According to DFT (r2SCAN), Ba<sub>6</sub>CmO<sub>8</sub> [Fm-3m] has a mean Bader basin volume (Ba) of 25.8 Å³, a mean Bader basin volume (Cm) of 16.0 Å³ and a mean Bader basin volume (O) of 18.0 Å³.
According to DFT (r2SCAN), Rh<sub>2</sub>Y<sub>2</sub>O<sub>7</sub> [Fd-3m] has a mean Bader basin volume (Y) of 12.0 Å³, a mean Bader basin volume (Rh) of 11.2 Å³ and a mean Bader basin volume (O) of 11.9 Å³.